First-principles data

TaW (space group Fd-3m) / GGA-PBEsol / volume per atom: 16.5 A^3/atom
ordered Mg$_{0.8}$Zn$_{0.2}$Se (space group R3m), uniaxial strain ε = +3% along [1$\bar{1}$00] / MS-PBEl / calculated smallest direct gap: 2.256 eV
ordered Sr$_{0.75}$Ca$_{0.25}$S (space group Cmmm) / MACE-MPA-0+D3(BJ) (machine-learned potential) / volume per atom: 25.7 A^3/atom
Al1 Cu2 In1 O1 Se3 (space group P1) / r2SCANh / calculated smallest direct gap: 0.884 eV
silicon monophosphide (space group I4mm), lattice fixed to that of GeP / r²SCAN / mean NN distance: 2.352 Å / average nearest-neighbor distance at the 5-coordinate Si site: 2.511 Å
C4 Ge1 Mo1 W2 (space group P3m1), (11$\bar{2}$0) biaxial strain, ε$_{∥}$ = +1%, ε$_{⊥}$ = 0 / mBEEF / density of states N(E) averaged over approximately E$_{F}$ ± 0.2 eV: 0.505 states/eV per atom
F6 Li1 Sr1 Zn1 (space group P312), under biaxial strain of +0.75% in the (0001) plane / WC / density of states N(E) averaged over approximately E$_{F}$ ± 0.2 eV: 1.066 states/eV per atom / strain energy per atom: 0.130 meV atom⁻¹ / mean biaxial stress (tension positive): 0.543 GPa
Cd1 Hg2 Te3 (space group Imm2) / r²SCAN (remark: without LO-TO splitting) / highest-frequency Γ mode without LO–TO splitting: 145 1/cm